Calculated properties

Crystal	Symmetry	System	Functional	Result
PbNiBiF	P4/nmm	+0.75% uniaxial strain along [001]	PBEsol+DMFT	largest lasting moment of a d shell in the paramagnet 0.131 μB; largest instantaneous moment of a d shell 0.979 μB; mass enhancement of the quasiparticles 1.424
Ti3ZrHf4O4	Cm	-	PBEsol+DMFT	largest lasting moment of a d shell in the paramagnet 0.087 μB; largest instantaneous moment of a d shell 1.547 μB; mass enhancement of the quasiparticles 1.115
A15 AlV3	-	-	PBEsol+DMFT	largest lasting moment of a d shell in the paramagnet 0.479 μB; largest instantaneous moment of a d shell 1.947 μB; mass enhancement of the quasiparticles 1.420
Ta6FeBi2	P-62m	-	PBEsol+DMFT	largest lasting moment of a d shell in the paramagnet 0.197 μB; largest instantaneous moment of a d shell 1.752 μB; mass enhancement of the quasiparticles 1.062
GaFe6Ge	P4/mmm	-	PBEsol+DMFT	largest lasting moment of a d shell in the paramagnet 1.809 μB; largest instantaneous moment of a d shell 2.341 μB
CuNa6S4	P63mc	-	PBEsol+DMFT	largest lasting moment of a d shell in the paramagnet 0.165 μB; largest instantaneous moment of a d shell 0.508 μB; mass enhancement of the quasiparticles 1.126
Al5Co3Mn3Ge	Cmm2	-	PBEsol+DMFT	largest lasting moment of a d shell in the paramagnet 2.512 μB; largest instantaneous moment of a d shell 2.934 μB
Mn2SrN3	Cmcm	using the BaMn2N3 cell parameters	PBEsol+DMFT	largest lasting moment of a d shell in the paramagnet 0.530 μB; largest instantaneous moment of a d shell 2.009 μB; mass enhancement of the quasiparticles 1.604
vanadium diselenide (VSe2)	R3m	-	PBEsol+DMFT	largest lasting moment of a d shell in the paramagnet 0.583 μB; largest instantaneous moment of a d shell 1.920 μB; mass enhancement of the quasiparticles 1.550
Al2PdPt3Y2	P3m1	-	PBEsol+DMFT	largest lasting moment of a d shell in the paramagnet 0.000 μB; largest instantaneous moment of a d shell 0.716 μB; mass enhancement of the quasiparticles 1.001
Cu2RuO5	I4mm	-0.8% equibiaxial strain in (001)	PBEsol+DMFT	largest lasting moment of a d shell in the paramagnet 0.831 μB; largest instantaneous moment of a d shell 1.507 μB
Co5Ru	P-62m	-	PBEsol+DMFT	largest lasting moment of a d shell in the paramagnet 0.635 μB; largest instantaneous moment of a d shell 1.607 μB; mass enhancement of the quasiparticles 1.948
V5S4Se6	P3m1	-	PBEsol+DMFT	largest lasting moment of a d shell in the paramagnet 0.487 μB; largest instantaneous moment of a d shell 1.892 μB; mass enhancement of the quasiparticles 1.464
MnCoCd2	P4/mmm	-	PBEsol+DMFT	largest lasting moment of a d shell in the paramagnet 3.481 μB; largest instantaneous moment of a d shell 3.602 μB
CaTiIrAl	P4/nmm	-	PBEsol+DMFT	largest lasting moment of a d shell in the paramagnet 0.078 μB; largest instantaneous moment of a d shell 1.638 μB; mass enhancement of the quasiparticles 1.083
RuTiZrPb3O9	Amm2	-	PBEsol+DMFT	largest lasting moment of a d shell in the paramagnet 1.521 μB; largest instantaneous moment of a d shell 1.961 μB
Ta3Nb2Al6	Cmmm	-	PBEsol+DMFT	largest lasting moment of a d shell in the paramagnet 0.103 μB; largest instantaneous moment of a d shell 1.741 μB; mass enhancement of the quasiparticles 1.038
Nb2Zr2CN3	Imm2	-	PBEsol+DMFT	largest lasting moment of a d shell in the paramagnet 0.160 μB; largest instantaneous moment of a d shell 1.617 μB; mass enhancement of the quasiparticles 1.120
Zr2Ti2O	P4/mmm	-1.6% equibiaxial strain in (110)	PBEsol+DMFT	largest lasting moment of a d shell in the paramagnet 0.296 μB; largest instantaneous moment of a d shell 1.673 μB; mass enhancement of the quasiparticles 1.210
NiPdYBaO5	P4mm	-	PBEsol+DMFT	largest lasting moment of a d shell in the paramagnet 0.921 μB; largest instantaneous moment of a d shell 1.525 μB; mass enhancement of the quasiparticles 3.322
CoRuP2	P21/m	+1% uniaxial strain along [010]	PBEsol+DMFT	largest lasting moment of a d shell in the paramagnet 0.074 μB; largest instantaneous moment of a d shell 1.425 μB; mass enhancement of the quasiparticles 1.177
V3PtB4	Pmmm	-1.5% biaxial strain in the (001) plane	PBEsol+DMFT	largest lasting moment of a d shell in the paramagnet 0.273 μB; largest instantaneous moment of a d shell 1.818 μB; mass enhancement of the quasiparticles 1.221
Ni6AlTe2	I4mm	-	PBEsol+DMFT	largest lasting moment of a d shell in the paramagnet 0.124 μB; largest instantaneous moment of a d shell 1.004 μB; mass enhancement of the quasiparticles 1.453
Sn3GaMn4	R3	-	PBEsol+DMFT	largest lasting moment of a d shell in the paramagnet 3.265 μB; largest instantaneous moment of a d shell 3.467 μB
O1-nickel dioxide	P-3m1	+1.6% strain along the [1-100] axis, no transverse cell relaxation	PBEsol+DMFT	largest lasting moment of a d shell in the paramagnet 0.000 μB; largest instantaneous moment of a d shell 1.195 μB
FeRuP2	P21/m	-	PBEsol+DMFT	largest lasting moment of a d shell in the paramagnet 0.302 μB; largest instantaneous moment of a d shell 1.643 μB; mass enhancement of the quasiparticles 1.407
Cr3Ta2C2N3	P3m1	-2.25% equibiaxial strain in (0001)	PBEsol+DMFT	largest lasting moment of a d shell in the paramagnet 0.246 μB; largest instantaneous moment of a d shell 1.890 μB; mass enhancement of the quasiparticles 1.246
Cu4CoAl5	P4/mmm	on the lattice of Ir4CoAl5	PBEsol+DMFT	largest lasting moment of a d shell in the paramagnet 0.313 μB; largest instantaneous moment of a d shell 1.331 μB; mass enhancement of the quasiparticles 1.298
RhCo6	C2/m	-	PBEsol+DMFT	largest lasting moment of a d shell in the paramagnet 0.722 μB; largest instantaneous moment of a d shell 1.620 μB; mass enhancement of the quasiparticles 2.095
H2TaNbO6	R3	-	PBEsol+DMFT	largest lasting moment of a d shell in the paramagnet 0.000 μB; largest instantaneous moment of a d shell 1.340 μB
MoInN2	R-3m	-	PBEsol+DMFT	largest lasting moment of a d shell in the paramagnet 0.181 μB; largest instantaneous moment of a d shell 1.685 μB; mass enhancement of the quasiparticles 1.109
AuFe4Ta	F-43m	-	PBEsol+DMFT	largest lasting moment of a d shell in the paramagnet 1.142 μB; largest instantaneous moment of a d shell 2.051 μB; mass enhancement of the quasiparticles 2.699